First-principles data

Task: estimate the GGA-PBEsol result for the (100) facet of VFe2Pt2 in C2/m, monoclinic (slab thickness = 8.9 Å) (remark: doubtful).
Answer: work function 4.5 eV

Q: What does DD-RSH-CAM give for a Pb substitutional on In in AgZn2InTe4 in I-42m, tetragonal (sublattice concentration 1/4) (remark: doubtful)?
A: The net spin moment of the cell is 1 μB.

Q: What does GGA-PBEsol give for the (11-20) facet of Y3Sb2Te in P-3m1, trigonal (slab thickness = 8.6 Å)?
A: The density of states within about 0.2 eV of the Fermi level is 0.481 states/eV per atom.

Q: What does HSE give for the (11-20) facet of CoAs2O6 in P-31m, trigonal (slab thickness = 7.2 Å) (remark: not the ground state)?
A: The theoretical band gap is 3.4 eV.

Q: What does HSE give for the (001) surface of TlIO4 in I41/a (12.6 Å film)?
A: The theoretical band gap is 3.9 eV.

Q: What does r²SCAN give for the (010) facet of BaSr4O5 in C2/m, monoclinic (slab thickness = 5.5 Å)?
A: The ionization energy is 2.9 eV.

Task: estimate the PET-OMAD-S (machine-learned potential) result for a Zr substitutional on Ca (12-fold site) in Ca3Pd9B2Sn in P-3m1, trigonal (sublattice concentration 1/6).
Answer: substitution energy -0.2 eV

Q: What does GGA-PBEsol give for a Ti substitutional on Si in Zr2Si in I4/mcm, tetragonal (sublattice concentration 1/8)?
A: The density of states within about 0.4 eV of the Fermi level is 0.770 states/eV per atom.

Q: What does r²SCAN give for SrMgZn in P-6m2 (remark: without LO-TO splitting)?
A: The highest zone-center phonon frequency is 214 cm-1.

Q: What does HSE give for CsNaTlBi in R3m, rhombohedral?
A: The theoretical band gap is 0.6 eV.

Task: estimate the r2SCAN+SOC result for the (0001) facet of Ti4Nb3Pt2 in P-3m1, trigonal (slab thickness = 8.4 Å).
Answer: surface energy 3.7 J/m2

Task: estimate the r²SCAN result for a neutral Se-on-Pb antisite defect (site 1 of 2) in Pb4SnSe5 in C2/m, monoclinic (supercell of 30 atoms).
Answer: mean outward shift of the defect site's first shell of neighbours 0.086 Å and largest shift of a host atom 0.268 Å

Task: estimate the GGA-PBEsol result for a neutral Cd-on-Ba antisite in Ba2CdTeO6 in Fm-3m (30-atom cell, from the pure elements) (remark: doubtful: the cell's symmetry or starting geometry may have kept it from a lower structure).
Answer: formation energy 6.2 eV

Task: estimate the r²SCAN result for a neutral Ti vacancy in HfTi2N4 in Cmcm (42-atom cell, from the pure elements).
Answer: formation energy 9.9 eV

Q: What does GGA-PBEsol give for Ba3ZrFe2O9 in P-3m1, trigonal?
A: The formation energy is -2.5 eV/atom.

Q: What does r²SCAN give for the (11-20) surface of RhPd in P3m1 (9.5 Å film)?
A: The mean distance to the nearest neighbour is 2.629 Å, the distance between the film's outermost nuclei is 8.184 Å and the shortest distance between two atoms is 2.545 Å.